{"compound": "Co2PdFe9", "space_group": "P4/mmm", "method": "r²SCAN", "average DOS within approximately ±0.4 eV of the Fermi level [states/eV per atom]": 0.508, "spin polarisation near the Fermi level [%]": -49.45, "maximum spin magnetic moment on a single atom [Bohr magnetons]": 2.956}
{"compound": "Ni8N", "space_group": "P42/mnm", "method": "GGA-PBEsol", "average DOS within approximately ±0.4 eV of the Fermi level [states/eV per atom]": 1.388, "spin polarisation near the Fermi level [%]": -35.62, "maximum spin magnetic moment on a single atom [Bohr magnetons]": 0.521}
{"compound": "Zr2TiPd2Si3", "space_group": "Cmc21", "system": "on the lattice of Zr2TiCo2Si3", "method": "r²SCAN", "average DOS within approximately ±0.4 eV of the Fermi level [states/eV per atom]": 0.418}
{"compound": "WReS2Te2", "space_group": "Cm", "system": "pressurized to 6 GPa", "method": "BEEF-vdW", "average DOS within approximately ±0.4 eV of the Fermi level [states/eV per atom]": 0.226}
{"compound": "HfMo3Cr2N6", "space_group": "P3m1", "method": "SG4", "average DOS within approximately ±0.4 eV of the Fermi level [states/eV per atom]": 0.574}
{"compound": "CrPtNi6", "space_group": "P4/mmm", "method": "r²SCAN", "average DOS within approximately ±0.4 eV of the Fermi level [states/eV per atom]": 1.196, "spin polarisation near the Fermi level [%]": -37.58, "maximum spin magnetic moment on a single atom [Bohr magnetons]": 2.799}
{"compound": "VWMoPd", "space_group": "P4mm", "system": "ordered, space group P4mm, 29% unlike pairs", "method": "SOGGA", "average DOS within approximately ±0.4 eV of the Fermi level [states/eV per atom]": 0.706}
{"compound": "ZrTi2SnS8", "space_group": "C2/m", "method": "LDA", "average DOS within approximately ±0.4 eV of the Fermi level [states/eV per atom]": 0.225}